Calculated properties

Calculations on CoCu8 (I4/mmm) with HISS yield a calculated band gap of 0.00 eV.

With r²SCAN, we obtain for Na₃PO₄ (I4̄2m, no. 121) (lattice parameters set to Ag₃PO₄ values) a calculated band gap of 4.18 eV.

Calculations on AlAu5P (P4/mmm) with r²SCAN (remark: without LO-TO splitting) yield a highest zone-center phonon of 208 cm⁻¹.

With vdW-DF3-opt1, we obtain for Ga2AlBN4 (P-6m2) a calculated band gap of 1.26 eV.

With r2SCAN+rVV10, we obtain for Bi3GaS3Te3 (Pm) (+2.4% biaxial strain in the (001) plane) a volume of 30.4 Å³ per atom.

Calculations on Ta5Ru (C2/m) (-1% biaxial strain in the (001) plane) with r²SCAN yield a density of states within about 0.2 eV of the Fermi level of 0.687 states/eV per atom, an energy relative to the unstrained cell of 4.139 meV/atom and a mean in-plane stress, positive in tension of -3.693 GPa.

With r2SCAN+rVV10, we obtain for Sn₂Pb₃Se₃Te₂ (R3̄m, no. 166) (remark: doubtful: it includes the strain energy of another functional's geometry) a formation energy of -0.50 eV per atom.

With HSE06, we obtain for SrHOCl (P6₃mc, no. 186) a volume of 18.8 Å³ per atom.